[r²SCAN] potassium tungsten technetium oxide (K2WTcO6) (R-3m, No. 166): density = 6.23 g/cm³, energy above competing phases = 13 meV/atom, cohesive energy = 5.44 eV/atom
[r²SCAN] TiTaNi6 (Pmm2): density = 10.28 g/cm³, energy above competing phases = 30 meV/atom, cohesive energy = 5.44 eV/atom, states at Fermi level = 0.62 per eV per atom